methylated a-SiO<sub>2</sub> (SiOCH model) with 2.8 Si-CH<sub>3</sub> and 1.4 OH per nm², trihydrido(trimethylamine)aluminium adsorbed, 1.45 nm² supercell | rev-vdW-DF2//r2SCAN+rVV10 (remark: not checked against measurements; one patch of a glass that a learned potential made; the slab may have a lower form) | adsorption energy of the intact molecule, negative when bound: -0.75 eV